At the PBEsol on HSE06 geometries level, a Pt atom occupying a Ga lattice site (PtGa) in wurtzite gallium mononitride (charge +2, spin 1/2, about Cs symmetry, nucleus: Pt with 4 N at 1.96 to 1.98 Å, part of the defect and with the most spin) (remark: transition-metal guests' couplings missed their lab check; much of the isotropic part may be the PAW potential's error; the orbital term is left out, and may be large) shows a ¹⁹⁵Pt isotropic hyperfine constant of -575 MHz.
According to PBEsol on HSE06 geometries, an interstitial Pt atom (Pt_i) in α-aluminum(III) oxide (charge -1, spin 1/2, about C1 symmetry, nucleus: Pt with 3 O at 2.15 to 2.24 Å and 4 Al at 2.29 to 2.31 Å, part of the defect and with the most spin) (remark: transition-metal guests' couplings missed their lab check; this charge is never the stable one) has a ¹⁹⁵Pt isotropic hyperfine constant of 16852 MHz and an axial component (A∥ − A_iso)/2 of the ¹⁹⁵Pt hyperfine tensor of 55.0 MHz.